crystal	case	functional	remark	O 1s BE shift (initial state only) vs. mean O BE of the defect-free film [eV]	change in the atom's initial-state O 1s binding energy on introducing the defect [eV]
amorphous InGaZnO4	O atom (bonded to 1 In, 1 Ga and 1 Zn; 3.93 Å from the defect) at an O vacancy holding one H (charge -1; as H on metal; the missing O was bonded to 3 In and 1 Zn; nearest metals In at 2.1 Å, In at 2.1 Å, In at 2.4 Å, Zn at 2.4 Å and Zn at 3.0 Å)	r²SCAN	not checked against measurements; a learned potential made the glass; it may ionize in a larger cell; metals trap two of the electrons, and in HSE06 such forms are almost never as stable as charge +1; without the cell's charged background, about 0.2 eV higher per unit of positive charge; with the core hole its sign may differ	0.22	0.01
a-GaZnO (Ga:Zn = 2:1)	O atom (bonded to 1 Ga and 2 Zn; 3.15 Å from the defect) at an O vacancy with one H 2.3 Å away (charge -1; as H on metal; the missing O was bonded to 2 Ga and 1 Zn; the metals nearest to the vacant site are Zn at 1.2 Å, Ga at 1.7 Å, Ga at 2.5 Å, Ga at 3.0 Å and Ga at 3.1 Å)	r²SCAN	not checked against measurements; a learned potential made the glass; metals trap two of the electrons; without the cell's charged background, about 0.2 eV higher per unit of positive charge; with the core hole its sign may differ	-0.53	-0.19
amorphous In-Ga-Zn-O (In:Ga:Zn = 1:4:1)	O atom (bonded to 1 In and 2 Ga; 3.37 Å from the defect) at an O vacancy (charge +2; the missing O was bonded to 3 Ga; nearest metals Ga at 1.6 Å, Ga at 2.3 Å, Ga at 3.0 Å, Ga at 3.2 Å and Ga at 3.3 Å)	r²SCAN	not checked against measurements; a learned potential made the glass; includes a lasting rearrangement of the glass; without the cell's charged background, about 0.2 eV higher per unit of positive charge; with the core hole its sign may differ	-0.23	-0.10
a-InGaO (In:Ga = 1:5)	O atom (bonded to 3 Ga; 2.43 Å from the defect) at an O vacancy with one H 3.2 Å away (charge -1; as H on metal; the missing O was bonded to 3 Ga; the metals nearest to the vacant site are Ga at 1.6 Å, In at 1.8 Å, Ga at 2.1 Å, Ga at 3.1 Å and Ga at 3.4 Å)	r²SCAN	not checked against measurements; a learned potential made the glass; metals trap two of the electrons, and in HSE06 such forms are almost never as stable as charge +1; without the cell's charged background, about 0.2 eV higher per unit of positive charge; with the core hole its sign may differ	1.20	0.45